Formula	System	Functional	Remark	Result
amorphous SiO₂ with 4.1 OH/nm²	band of the O-H stretch of weakly hydrogen-bonded OH bonded to Si (one mode per cell) at the reacting site after the step O-H* + Si(nPr)Cl3 → O-Si(nPr)Cl2* + HCl, simulation cell of 1.5 nm²	r2SCAN+rVV10	such values missed their lab check in r2SCAN+rVV10; one small patch, and a learned potential made the glass; the product may have lower forms; rough for a hydrogen-bonded group	0→1 transition wavenumber (Morse oscillator estimate) 3460 1/cm
amorphous InGaZnO4 (cooled at 3 K/ps)	In atom (neighbours O at 2.07, 2.10, 2.11, 2.14 and 2.23 Å; nearest metal Ga at 2.93 Å; 2.28 Å from the defect) at an O vacancy (charge +1; the missing O was bonded to 3 In; nearest metals In at 2.1 Å, In at 2.2 Å, In at 2.3 Å, Zn at 2.9 Å and Ga at 3.4 Å)	LAK on r2SCAN geometries	not checked against measurements; a learned potential made the glass; the isotropic part lacks core polarization; this form is never the stable one in HSE06	¹¹⁵In hyperfine tensor average (A_xx + A_yy + A_zz)/3 167 MHz; principal hyperfine parameter A_ii of ¹¹⁵In (smallest in magnitude) 154 MHz; middle eigenvalue of the In-115 hyperfine matrix (ordered by magnitude) 156 MHz; largest-magnitude principal value of the ¹¹⁵In hyperfine tensor 193 MHz